| compound | space group | system | theory | remark | result |
|---|---|---|---|---|---|
| rhombohedral LaBN2 | R-3m | -0.75% biaxial strain in the (10-10) plane | vdW-DF-C09 | - | energy relative to the unstrained cell 1.150 meV/atom; mean in-plane stress, positive in tension -1.492 GPa |
| orthorhombic Ag3Al | Cmmm | - | DFT-r2SCAN | - | volume 17 Å³ per atom |
| tetragonal CuInGa4S8 | P-42m | - | PET-OMAD-S (machine-learned potential) | without LO-TO splitting | top optical phonon 374 cm⁻¹ |
| D0a NbNi3 | - | -0.8% biaxial strain in the (010) plane | PET-OMat-S (machine-learned potential) | - | energy relative to the unstrained cell 2.016 meV/atom; mean in-plane stress, positive in tension -3.218 GPa |
| SiTe | Cmc21 | -1% biaxial strain in the (010) plane | rev-vdW-DF2 | without LO-TO splitting | top optical phonon 504 cm⁻¹ |
| monoclinic Pt4Ag | C2/m | - | OFR2 | - | density of states within about 0.4 eV of the Fermi level 1.186 states/eV per atom |
| orthorhombic Rb2P2SO5 | Imm2 | on the lattice of Cs2P2SO5 | DFT-PBEsol | - | lowest optical phonon at the zone centre (negative if imaginary) -69.51 cm⁻¹; mean electronic relative permittivity 2.238; long-wavelength refractive index (mean over directions) 1.496 |
| rhombohedral Pt2Au3 | R-3m | +1% biaxial strain in the (0001) plane | DFT-HSE06 | - | calculated band gap 0.0 eV |
| hexagonal Ni3In2Ge | P6/mmm | -1.6% biaxial strain in the (11-20) plane | PET-MAD-S 1.6 (machine-learned potential) | - | energy relative to the unstrained cell 4.848 meV/atom; mean in-plane stress, positive in tension -3.033 GPa |
| hexagonal germanium carbide | P-6m2 | -3% biaxial strain in the (0001) plane | HSEsol | - | calculated smallest direct gap 3.041 eV |
| hexagonal ScInS2 | P6_3/mmc | -4.5% biaxial strain in the (0001) plane, other dimensions held | r²SCAN+rVV10 | - | energy relative to the unstrained cell 40.65 meV/atom; mean in-plane stress, positive in tension -6.939 GPa |
| tetragonal Sr4BaS5 | I4/mmm | - | DFT-r2SCAN | - | static permittivity 11 |